According to LDA, MoTaCN [P31m] has an electronic DOS in a window of about ±0.4 eV centered on the Fermi energy of 0.207 states/eV per atom.
At the PBEsol level, RuPd$_{2}$Al$_{3}$ [P4/mmm] shows an electronic DOS in a window of about ±0.4 eV centered on the Fermi energy of 0.306 states/eV per atom and a highest zone-center phonon frequency of the computed cell of 396.1 cm^-1.
According to r2SCAN, SrAgGe$_{3}$ [Fmm2] has an electronic DOS in a window of about ±0.4 eV centered on the Fermi energy of 0.261 states/eV per atom.
At the r2SCAN level, Ru$_{2}$CoNi$_{2}$ [C2/m] shows an electronic DOS in a window of about ±0.4 eV centered on the Fermi energy of 1.142 states/eV per atom, a spin polarization near E$_{F}$ of -35.88 % and a highest spin moment of any atom of 2.051 μB.
According to PBEsol, CrMo$_{2}$Os$_{6}$Si$_{3}$ [Immm] has an electronic DOS in a window of about ±0.4 eV centered on the Fermi energy of 0.880 states/eV per atom, a VRH shear modulus G of 76.07 GPa, a polycrystalline Young's modulus (Hill) of 211.1 GPa, a Voigt-Reuss-Hill Poisson ratio ν$_{VRH}$ of 0.387, a longitudinal wave velocity of the polycrystalline aggregate of 5.249 km/s and a transverse wave speed c$_{T}$ in a polycrystalline solid of 2.250 km/s.
At the PBEsol level, SrAuAg [P$\bar{1}$] shows an electronic DOS in a window of about ±0.4 eV centered on the Fermi energy of 0.357 states/eV per atom.
At the HISS level, AlB2-type ZrB$_{2}$ shows an electronic DOS in a window of about ±0.4 eV centered on the Fermi energy of 0.087 states/eV per atom.
According to PBEsol, VTaO4 [I41md] has an electronic DOS in a window of about ±0.4 eV centered on the Fermi energy of 0.354 states/eV per atom, a spin polarization near E$_{F}$ of 94.01 %, a highest zone-center phonon frequency of the computed cell of 797.2 cm^-1 and a highest spin moment of any atom of 1.496 μB.
According to LDA, HgPbTeSe [Pmm2] has an electronic DOS in a window of about ±0.4 eV centered on the Fermi energy of 0.203 states/eV per atom.
At the r2SCAN level, YZr2Pt3 [P4/mmm] shows an electronic DOS in a window of about ±0.4 eV centered on the Fermi energy of 0.748 states/eV per atom and a highest zone-center phonon frequency of the computed cell of 203.3 cm^-1.
At the SCAN level, InAl$_{5}$P$_{4}$Sb$_{2}$ [P3m1] shows an electronic DOS in a window of about ±0.4 eV centered on the Fermi energy of 0.089 states/eV per atom.
At the PBEsol level, Pd$_{3}$CoAg$_{2}$ [P4/mmm] shows an electronic DOS in a window of about ±0.4 eV centered on the Fermi energy of 0.777 states/eV per atom, a spin polarization near E$_{F}$ of -49.00 %, a highest zone-center phonon frequency of the computed cell of 239.9 cm^-1 and a highest spin moment of any atom of 2.042 μB.